First-principles data

## ZnGaAsS in R3m
r2SCAN+rVV10 results
ρ: 4.78 g/cc
formation energy with respect to competing phases: 41 meV per atom
E_coh: 3.38 eV per atom

## TiGeTe6 in C2/m
r2SCAN+rVV10 results
volume: 29.8 Å³/atom

## Y16Al15CrO48 in P-1
r2SCAN0 results
ΔHf: -3.69 eV per atom

## LiRuSb in P4/nmm, (001) surface
r²SCAN results
H adsorption energy (r2SCAN): 0.37 eV
CH3 adsorption energy (r2SCAN): 1.16 eV
r2SCAN adsorption energy of H relative to that of CH3: -0.79 eV

## La5MgIn3 in P63/mcm
r²SCAN results
ρ: 6.10 g/cc
formation energy with respect to competing phases: 40 meV per atom
E_coh: 3.65 eV per atom
density of states at the Fermi energy: 0.68 per eV per atom

## ordered PbZr0.625Ti0.375O3 in Pm, Cl interstitial (Cl_i)
the study of a defect in HSE06 (with r2SCAN's lattice and size correction) results
donor level below the CBM (HSE06): 2.42 eV
acceptor transition level of the defect above the valence band maximum (HSE06): 1.24 eV
deepest defect energy level above the VBM or below the CBM, whichever is closer (DFT-HSE06): 1.24 eV

## 10H-ZnS in P63mc
HSE results
calculated E_gap: 3.29 eV
measured: ZnS (phase not stated): band gap = 3.6 eV (bulk)

## Sr2Ca(PO4)2 in R-3m
r2SCAN+U, at the ground state's structure results
estimated depth of the Ce³⁺ 5d level below the conduction band edge: 1.27 eV